According to DFT (r2SCAN), monoclinic Cs2BaP2O7 (P21/c) has an electrons per atom (filled shells, O 2p) of 5.1 and a band centre from the valence band top (filled shells, O 2p) of -2.26 eV.